DFT results

[r²SCAN] AlAsO3 [R-3]: D_calc = 3.81 g/cc, energy above the convex hull of competing phases = -2 meV atom⁻¹, cohesive energy Ec = 5.29 eV/atom